Simulation summary

Calculations on Fe2GeN3 [No. 9] with r²SCAN yield a formation energy of -0.1 eV per atom. With GGA-PBE, we obtain for Bi2O(SO4)2 [C2] a density of 4.92 g/cm³, an energy above competing phases of 21 meV/atom and a cohesive energy of 4.35 eV/atom.